Task: estimate the HSE06 hybrid DFT result for GeAs$_4$S$_7$ [P$\bar{3}$m1, No. 164] (on the lattice of GeSb4S7).
Answer: calculated band gap 0.48 eV